First-principles data

Compound, Case, Theory, Bond distance from tantalum to the nearest carboxyl oxygen of the ligand [Å], Longest Ta–O coordination bond length to a carboxyl donor atom [Å], Minimum Ta–OH bond distance [Å], Greatest tantalum–oxygen distance to coordinated OH⁻ [Å]
aqueous [Ta(C3H2O4)(C3H3O4)(OH)3]⁻, "distorted octahedral, singlet, ligand bound by 3 carboxyl O, protonated at carboxyl O; ligand, in any protonation state: malonate", B3LYP-D4/C-PCM with no outer waters, 2.048, 2.186, 1.913, 1.918